According to DFT (PBEsol), tetragonal W-Mo compound W<sub>2</sub>Mo<sub>5</sub> (I4/mmm) (remark: doubtful) has an electronic DOS in a window of about ±0.2 eV centered on the Fermi energy of 0.535 states/eV per atom. According to DFT (PBEsol), the (100) surface of ZrIrPtZn (I-4m2) (4.1 Å film) has an electronic DOS in a window of about ±0.2 eV centered on the Fermi energy of 0.600 states/eV per atom. At the r2SCAN meta-GGA level, the (001) surface of TiTa6W5 (Immm) (13.6 Å film) shows an electronic DOS in a window of about ±0.2 eV centered on the Fermi energy of 0.923 states/eV per atom. According to AM05, the (001) surface of CaNiIn2 (Cmcm) (11.3 Å film) has an electronic DOS in a window of about ±0.2 eV centered on the Fermi energy of 0.641 states/eV per atom.